Computed values

* glassy ZnSnO3, tin vacancy defect (Vac_Sn): HSE06 (remark: this method failed its lab check; a learned potential made the glass) standard deviation over sites of the transition level above valence band (-2/-3) 0.30 eV, standard deviation over sites of the transition level above valence band (-3/-4) 0.34 eV, standard deviation over sites of the transition level above valence band (-2/-4) 0.23 eV
* amorphous Ge33Se67: r2SCAN+rVV10 (remark: a learned potential made the glass; this method failed its lab check; its conductivities tend to be low) Allen-Feldman thermal conductivity (100 K) 0.135 W/(m K), Allen-Feldman thermal conductivity (150 K) 0.146 W/(m K), Allen-Feldman thermal conductivity (200 K) 0.151 W/(m K), Allen-Feldman thermal conductivity (250 K) 0.154 W/(m K), Allen-Feldman thermal conductivity (400 K) 0.157 W/(m K), Allen-Feldman thermal conductivity (500 K) 0.158 W/(m K)
* glassy SiCOH (atomic ratio Si:C:O:H = 58:19:7:16, 2.481 g/cc): r2SCAN+rVV10 (remark: a learned potential made the glass; this method failed its lab check; its conductivities tend to be low) Allen-Feldman thermal conductivity (600 K) 0.849 W/(m K)
* amorphous Si oxynitride with 15% N: r2SCAN+rVV10 (remark: a learned potential made the glass) harmonic heat capacity (500 K) 0.967 J/(g K), harmonic heat capacity (600 K) 1.03 J/(g K)
* amorphous Co55B30P9Sc6: r2SCAN (remark: a learned potential made the glass) density 7.01 g/cm³
* glassy Sn–Mg–Ga–O (20.5 at.% Sn, 9.8 at.% Mg, 7.6 at.% Ga and 62.1 at.% O): r2SCAN+rVV10 (remark: a learned potential made the glass; this method failed its lab check; its conductivities tend to be low) Allen-Feldman thermal conductivity (600 K) 1.00 W/(m K)
* glassy Ta2O5, substitutional titanium on the tantalum site (Ti_Ta), averaged over sites: HSE06 (remark: this method failed its lab check; a learned potential made the glass; the carrier often lies away from the defect) transition level above valence band (-2/-3) 4.77 eV, transition level below conduction band (-2/-3) 0.12 eV, transition level above valence band (-1/-3) 4.69 eV, transition level below conduction band (-1/-3) 0.20 eV
* amorphous Nb2O5, Al on Nb's site: HSE06 (remark: this method failed its lab check; a learned potential made the glass) standard deviation over sites of the transition level above valence band (0/-1) 0.18 eV, standard deviation over sites of the transition level above valence band (-1/-2) 0.17 eV, standard deviation over sites of the transition level above valence band (0/-2) 0.13 eV
* amorphous Al2O3, H on O's site: HSE06 (remark: this method missed its lab check; a learned potential made the glass) standard deviation over sites of the vertical level above valence band (charge 0 to +1) 0.66 eV, standard deviation over sites of the vertical level above valence band (charge -1 to 0) 0.28 eV
* glassy Hf–Ti–O (31 at.% Hf, 2.3 at.% Ti and 66.7 at.% O): r2SCAN+rVV10 (remark: a learned potential made the glass; this method failed its lab check; its conductivities tend to be low) Allen-Feldman thermal conductivity (600 K) 1.01 W/(m K)
* glassy SbS (atomic ratio Sb:S = 21:79): r2SCAN+rVV10 (remark: a learned potential made the glass; this method failed its lab check; its conductivities tend to be low) Allen-Feldman thermal conductivity (600 K) 0.165 W/(m K)
* glassy Si–Sc–Ta–O (22.2 at.% Si, 8.5 at.% Sc, 3.4 at.% Ta and 65.8 at.% O): r2SCAN (remark: a learned potential made the glass) formation energy -3.067 eV/atom